Simulation summary

Calculations on the (0001) surface of 4H-Ge (P63/mmc) (6.6 Å film, hydrogen-capped) with PET-MAD-S 1.6+D3(BJ) (machine-learned potential) yield a surface energy γ relative to the bulk crystal and gas-phase H₂ of 0.439 J/m².
Calculations on the (0 0 1) orthorhombic ordered Si₀.₅Ge₀.₅ surface (Pmma, no. 51) (16.8 Å thick hydrogen-passivated film) with PBE yield a surface energy γ relative to the bulk crystal and gas-phase H₂ of 0.683 J/m².
With PBE, we obtain for the (0001) lonsdaleite Si surface (9.5 Å thick hydrogen-passivated film) a surface energy γ relative to the bulk crystal and gas-phase H₂ of 0.103 J/m².
With PBEsol, we obtain for the (101̄0) 2H-SiC surface (8.0 Å thick hydrogen-passivated film) a surface energy γ relative to the bulk crystal and gas-phase H₂ of -0.003 J/m².
Calculations on the (1 0 0) orthorhombic ordered Si₀.₅Sn₀.₅ surface (Imm2, no. 44) (4.2 Å thick hydrogen-passivated film) with PET-OMat-S (machine-learned potential) yield a surface energy γ relative to the bulk crystal and gas-phase H₂ of 0.171 J/m².
Calculations on the (1 1 0) surface plane of gray tin (Sn) (4.7 Å thick hydrogen-passivated film) with WC yield a surface energy γ relative to the bulk crystal and gas-phase H₂ of 0.371 J/m².
With WC, we obtain for the (0 1 0) orthorhombic SnSi₂ surface (Imm2, no. 44) (12.4 Å thick hydrogen-passivated film) (remark: doubtful: it includes the strain energy of another functional's geometry) a surface energy γ relative to the bulk crystal and gas-phase H₂ of 0.234 J/m².
With MACE-MPA-0+D3(BJ) (machine-learned potential), we obtain for the (1 1 1) cubic C surface (Fd3̄m, no. 227) (10.3 Å thick hydrogen-passivated film) a surface energy γ relative to the bulk crystal and gas-phase H₂ of -1.628 J/m².